Calculated properties

Crystal; Space group; System; observed; Functional; Remark; Result
hexagonal CoPd6PtSi4; No. 189; -; -; DFT (r2SCAN); -; volume 14 Å³ per atom
rhombohedral Sr2SeI2; No. 166; -; -; hybrid DFT (HSE06); -; theoretical band gap 3.8 eV
orthorhombic CoSn4; No. 68; -; -; PBEsol+DMFT at 600 K with a fixed double counting, paramagnetic; -; "paramagnet's gap by DMFT 0.0 eV; mass enhancement by DMFT 1.17; electronic heat capacity coefficient γ by DMFT, per formula unit 6.9 mJ/(mol K²); largest instantaneous local moment along one axis by DMFT 1.36 μB; paramagnet's largest lasting local moment along one axis by DMFT 0.13 μB"
orthorhombic Fe2PdSn; No. 63; -; -; DFT (r2SCAN); -; energy of formation -0.1 eV per atom
ZnMnSe2; Pmn21; -; -; hybrid DFT (HSE06); -; theoretical band gap 2.5 eV
SrCrF4; I4/mcm; -; SrCrF4 (I-4c2): density 4.11 g/cm³ (direct density measurement); r²SCAN+U; -; "density 4.07 g/cm³; energy above competing phases -6 meV/atom"
orthorhombic gallium selenide (110) surface; No. 45; -; -; r²SCAN+rVV10; may be polar; surface energy 0.6 J/m²
tetragonal Sr4VO6; No. 139; -; -; hybrid DFT (HSE06); -; net moment 0.1 μB per atom
orthorhombic barium carbonate; No. 59; -; BaCO3 (Pnma): formation enthalpy -1216 kJ/mol, or -2.521 eV/atom (298 K); DFT (r2SCAN); -; energy of formation -2.4 eV per atom
In3Te4Br; Pna21; -; -; r²SCAN+rVV10; -; "density 5.35 g/cm³; energy above competing phases 5 meV/atom; cohesive energy 2.94 eV/atom"
Sr2GaCrPO3; P4/nmm; -; -; DFT (r2SCAN); -; energy of formation -2.1 eV per atom
CmTeI; Pmmn; -; -; r²SCAN+rVV10; -; "largest atomic moment 6.82 μB; magnetisation 0.00 T; lead of parallel spins over the best other order -8 meV per magnetic atom"
rhombohedral InSbSe3; No. 160; nonmagnetic calculation; -; r²SCAN+rVV10; -; energy of formation -0.4 eV per atom
orthorhombic Ag(HF)(NO3); No. 19; -; -; G0W0@r²SCAN; -; "least direct gap by G0W0 from r2SCAN 5.21 eV; excess of the least direct gap over the band gap by G0W0 from r2SCAN 0.15 eV"
SrRuSi; P4/nmm; -; -; DFT (r2SCAN); -; energy of formation -0.7 eV per atom
MnGaB; Pnma; -; -; DFT (r2SCAN); -; "largest atomic moment 2.35 μB; magnetisation 0.00 T; size of the spin polarisation at Fermi level 0.00 %; lead of parallel spins over the best other order -68 meV per magnetic atom"
YInTiO5; C2/m; -; -; DFT (r2SCAN); -; "density 5.60 g/cm³; energy above competing phases 21 meV/atom; cohesive energy 6.25 eV/atom"
monoclinic NiRh2Sb3; No. 12; -; -; r²SCAN+rVV10; -; net moment 0.0 μB per atom
orthorhombic ZnAl2SiO6; No. 74; -; -; DFT (r2SCAN); -; "density 4.31 g/cm³; energy above competing phases 42 meV/atom; cohesive energy 5.93 eV/atom"
orthorhombic Nb3N; No. 62; -; -; PBEsol+DMFT at 600 K with a fixed double counting; -; magnetic ions' share of the states at the poorer edge of the gap by DMFT, taken as 0 if there is no gap or a wide band sets it 0.00 %
monoclinic ZrTi3CrMn3Fe4; No. 8; -; -; DFT (r2SCAN); -; volume 14 Å³ per atom
rhombohedral TlOsO3; No. 148; -; -; r²SCAN+rVV10; -; "largest atomic moment 1.13 μB; magnetisation 0.00 T; lead of parallel spins over the best other order -280 meV per magnetic atom"
cubic Ti8C; No. 225; -; -; DFT (r2SCAN); -; energy of formation -0.2 eV per atom
ZrMnNi; Amm2; -; -; DFT (r2SCAN); -; theoretical band gap 0.0 eV